Computed values

| Crystal | Symmetry | Functional | Compression modulus [GPa] | experiment |
|---|---|---|---|---|
| Yb6O6SeS2 | P-31m, trigonal | GGA-PBEsol | 137 | - |
| InScGaN3 | Cc, monoclinic | PET-OMat-S (machine-learned potential) | 136 | - |
| LaCrCl6 | Fm-3m | GGA-PBEsol | 42 | - |
| InCs3Br4 | I4/mmm, tetragonal | DFT-LDA | 23 | - |
| Cu2Pd7Ni | Amm2, orthorhombic | MACE-MPA-0 (machine-learned potential) | 147 | - |
| 3R-WSe2 | - | MACE-MPA-0+D3(BJ) (machine-learned potential) | 64 | WSe2 (P63/mmc): bulk modulus 72 GPa |
| RuCoNiCu2Al5 | Amm2 | GGA-PBEsol | 169 | - |
| In3Tl5Te4 | P3m1, trigonal | PET-OMAD-S (machine-learned potential) | 25 | - |
| ZnBeTeSe | Pmc21, orthorhombic | r²SCAN | 62 | - |
| CsIBr | Cm | r²SCAN | 8 | - |
| MgSc4Al5 | P4/mmm | PET-OMat-S (machine-learned potential) | 69 | - |
| ordered CuAl0.75Ga0.25O2 | C2/m, monoclinic | SevenNet-l3i5 (machine-learned potential) | 166 | - |
| Zr6C2N | P42/mnm, tetragonal | GGA-PBEsol | 172 | - |
| Pt2CuTi3 | P4/mmm, tetragonal | GGA-PBEsol | 189 | - |
| Ag4Ta | I4/m, tetragonal | r²SCAN | 136 | - |
| AuLaPH | P3m1, trigonal | r²SCAN | 87 | - |
| Ba2HgAsBi | Cmc21, orthorhombic | GGA-PBEsol | 35 | - |
| Y2SrO4 | Cmcm, orthorhombic | GGA-PBEsol | 128 | - |
| PtTiO4 | I41md, tetragonal | GGA-PBEsol | 244 | - |
| AlNiRuMn | F-43m, cubic | MACE-MPA-0 (machine-learned potential) | 183 | - |
| AuAgY3La | I4/mmm, tetragonal | r²SCAN | 51 | - |
| V2KCl6 | P-31m, trigonal | SevenNet-0 (machine-learned potential) | 17 | - |
| CdK2GeO4 | I-4, tetragonal | GGA-PBEsol | 50 | - |
| Ag2RuSc3 | P4/mmm, tetragonal | PET-OMAD-S (machine-learned potential) | 99 | - |
| Ga3Al2P3Sb2 | Imm2 | SevenNet-0 (machine-learned potential) | 61 | - |
| AlPtNi12Cu2 | I4/mmm | MACE-MPA-0 (machine-learned potential) | 187 | - |
| Zn3Hg3SeS3Te2 | Cm, monoclinic | Stillinger-Weber (force field) | 69 | - |
| PdSc2Si2 | P4/mbm, tetragonal | GGA-PBEsol | 129 | - |
| Ga2PdPtCa | P4/nmm, tetragonal | GGA-PBEsol | 109 | - |
| MgSbSe2Br | C2/m, monoclinic | SevenNet-0 (machine-learned potential) | 17 | - |
| CuCo5Pt2 | Cmmm, orthorhombic | EAM (force field) | 189 | - |
| CuIrIn4 | P4/mmm | r²SCAN | 91 | - |